{"formula": "Mg2In2Ga15", "sg": "R-3m, no. 166", "xc": "r²SCAN", "closest Ga–Ga contact distance [Å]": 2.58, "nearest-neighbour Mg–Ga distance [Å]": 2.82, "nearest-neighbour In–Ga distance [Å]": 2.91}
{"formula": "CdSe", "sg": "I4/m, no. 87", "xc": "r²SCAN+rVV10", "nearest-neighbour Cd–Se distance [Å]": 2.59}